DFT-PBEsol run on substitutional P–V_Rh pair diffusion along the Σ3 (111)[1-10] symmetric tilt grain boundary in CsCl-type RhAl (remark: not checked against measurements) finished: migration barrier along [1-10] = 1.82 eV, migration barrier along [11-2] = 1.82 eV, lowest-direction migration energy relative to bulk = -1.67 eV, migration barrier in the easiest direction minus the bulk's, plus the segregation energy = -3.98 eV
r2SCAN+rVV10 run on BF3 adsorbed on the bare (111) facet of Pd, molecular adsorbate, areal density 0.95 nm⁻² finished: d_min(F_ads···Pd_surf), nonbonded = 2.96 Å, largest change in boron-fluorine bond length on adsorption = 0.005 Å
PBE0-D3(BJ)/SMD//B3LYP-D4 run on breaking of the Si-O bond of Si(OH)3-OH with H3PO4 as the aqueous etchant, without additional explicit water molecules, etchant 1 mol L⁻¹, associative route (remark: this method missed its lab check) finished: largest free energy barrier at 25 °C measured from the reactants or any preceding minimum = 55.8 kJ mol⁻¹, common logarithm of the transition-state theory (TST) rate per bond per second in 1 molar etchant at 25 °C = 3.0
RPBE//rev-vdW-DF2 run on reaction Rh(EtCp)(chd)* → Rh(cyclo[CH2CHCHCHCHCH])(EtCp)* + H* on Rh(211) precovered with 7.9 O per nm², 1.78 nm² cell, chd: 1,3-cyclohexadiene (remark: the layer rearranges into a higher form than its reference, and a lower one may exist; an adsorbate's ring lies on the surface, and has nearly left its metal; the reactant is unbound in this method, so this means little) finished: barrier height from the adsorbed reactant to the transition state = 1.40 eV
DFT-HSE06 run on corundum (Al2O3), interstitial tantalum, total spin moment of 0 μB in the +3 charge state and 1 μB in the +2 charge state, with a metastable structure in the +2 charge state (remark: one charge is never the lowest (negative U); it has rearranged away from the named sites; from an extrapolated curve; such barriers missed their lab check, and real ones can be far lower) finished: classical electron-capture energy barrier from the crossing of the configuration-coordinate curves, initial charge +3 = 0.58 eV
PBEsol on rescaled r2SCAN geometries run on CoSi (space group #198), interstitial chlorine, most stable site, Cl next to 2 Co and 2 Si, host Si displaced off the lattice sites, Cl taken from HCl with release of H2 (remark: not checked against measurements; the small cell strains the interstitial, raising its energy) finished: heat of solution without zero-point correction = 9.17 eV, zero-point-corrected dissolution energy (zero-point term from r²SCAN) = 9.20 eV
RPBE//rev-vdW-DF2 run on reaction (Cp)* → cyclo[CCHCHCHCH]* + H* on Si-terminated NiSi2(111) precovered with 5.2 CH3 per nm², cell cross-section 1.15 nm^2 finished: barrier height from the adsorbed reactant to the transition state = 1.49 eV, reverse E_a relative to isolated adsorbed products = 1.22 eV, coverage-induced shift of the transition-state energy from its clean-surface value, both relative to the gas phase = 0.87 eV
DFT-PBEsol run on otherwise hydrogen-covered germanium (110) face, band of the bend of GeH bonded to three Ge (4 modes per cell) beside the reacting site before the step Si2H6(g) → Si2H5* + H* (at two bonded surface atoms (bare Ge and bare Ge)), supercell cross-section 1.4 nm² (remark: not checked against measurements) finished: integrated IR absorption intensity per cell, polarised along the surface normal = 1.9 km/mol